DFT results

- a free-standing (001) film of 6 cation layers cut from polar orthorhombic (Pca21) ZrO2, polar axis c, with 1 HCl taken up on each face per 27 Å² cell, faces named by its polarization as cut: r²SCAN+rVV10 (remark: not checked against measurements; the film left that phase as it relaxed, and what it became depends on the search) expansion (+) or contraction (−) of the 1–2 cation layer spacing relative to bulk (numbering starts at the face the polarization points toward) 4.5 %, expansion (+) or contraction (−) of the 2–3 cation layer spacing relative to bulk (numbering starts at the face the polarization points toward) 4.2 %, expansion (+) or contraction (−) of the 3–4 cation layer spacing relative to bulk (numbering starts at the face the polarization points toward) 2.8 %, expansion (+) or contraction (−) of the 4–5 cation layer spacing relative to bulk (numbering starts at the face the polarization points toward) 4.1 %, expansion (+) or contraction (−) of the 5–6 cation layer spacing relative to bulk (numbering starts at the face the polarization points toward) 4.6 %
- freestanding (111)-oriented HfO<sub>2</sub> thin film 6 cation layers thick, cut from the ferroelectric orthorhombic Pca2_1 phase, polar axis [001], no adsorbates: r²SCAN+rVV10 (remark: this method missed its lab check) expansion (+) or contraction (−) of the 1–2 cation layer spacing relative to bulk (numbering starts at the face the polarization points toward) 0.2 %, expansion (+) or contraction (−) of the 2–3 cation layer spacing relative to bulk (numbering starts at the face the polarization points toward) 0.7 %, expansion (+) or contraction (−) of the 3–4 cation layer spacing relative to bulk (numbering starts at the face the polarization points toward) 0.7 %, expansion (+) or contraction (−) of the 4–5 cation layer spacing relative to bulk (numbering starts at the face the polarization points toward) 0.6 %, expansion (+) or contraction (−) of the 5–6 cation layer spacing relative to bulk (numbering starts at the face the polarization points toward) 0.2 %